Computed values

Crystal, Symmetry, System, Functional, Result
Na2Ca(CO3)2, "P1, No. 1", -, r2SCAN, energy above the convex hull of competing phases 36 meV atom⁻¹
Ta4NiBe, "P4/mcc, No. 124", -, r2SCAN, v_F (rms) 2.79 10⁵ m/s
Ge(TeO3)2, "P21, No. 4", -, r2SCAN, density 5.42 g/cc; energy above the convex hull of competing phases 55 meV atom⁻¹; cohesive energy per atom 4.10 eV per atom
KSrCu2P2, "P-3m1, No. 164", -, PBEsol, intrinsic resistivity at 300 K 15.0 uOhm cm
LaPdSn3, I4mm, -, r2SCAN, r2SCAN logarithmically averaged phonon energy ħω_log 8.3 meV; λ⟨ω²⟩ (r2SCAN) 37 meV²
RbAuO2, Pmmm, temperature: 300, "Boltzmann equation in PET-MAD, on a structure that the potential relaxed and DFT didn't", fractional contribution of the wave-like channel to κ_ph at T = 300 K from the BTE using a machine-learning potential (MLP) 1 %; four-phonon scattering rate normalized to the total rate for heat-carrying phonons at 300 K (BTE with MLP force constants) 17 %; phonon MFP at 50% of cumulative κ_L at 300 K from the Boltzmann transport equation with an MLIP 17.7 nm
Ba2SnP2F2, "P-4m2, No. 115", "gap: HSE06, wavelength: 589, thickness: 500", "an independent-particle absorption spectrum (r²SCAN, shifted to HSE06's gap)", computed absorption onset offset E_onset − E_g 0.10 eV; polarization anisotropy of the absorption onset 0.82 eV; optical absorption coefficient α at 589 nm 1.38 per μm; theoretical maximum solar cell efficiency for a film 500 nm thick 28.4 %
BiIBrCl, Pnma, -, "r²SCAN+D4, averaged at 300 K", mean hole effective mass m_h* 1.78 mₑ